DFT results

1. PbLa$_{2}$Te$_{4}$ in I-42d, (100) surface plane: r2SCAN+rVV10 valence band maximum below the vacuum level 4.87 eV
2. MnSn4 in I4/mmm: r2SCAN+rVV10 total magnetic moment per atom 0.70 μB/atom
3. NdMn6Ge6 in P6/mmm: DFT-r2SCAN average volume per atom 14.9 A^3/atom
4. CrVO$_{4}$-III: DFT-HSE06 max. atomic moment 2.42 Bohr magnetons, saturation magnetisation μ_0M_s 0.00 T, energy change from FM to the most stable non-FM ordering -9 meV per magnetic atom; vs experiment: ordered moment 2.1 μB (CrVO4 type, for Cr, neutron diffraction)